First-principles data

MS2 run on CoNbO4 [Cmmm] finished: mean density of states in a window of roughly ±0.2 eV centred on EF = 0.087 states/eV per atom
DFT (PBEsol) run on Fe-Co-Ni compound Fe5CoNi4 [P2/m, #10], +1% biaxial strain in the (001) plane finished: total magnetic moment per atom = 1.6 μB per atom